Lu3TeSe2H3 (R32) | r2SCAN+rVV10 (remark: doubtful: it includes the strain energy of another functional's geometry) | energy of mixing from LuTeH and LuSeH in the P-6m2 structure: 26.61 meV/atom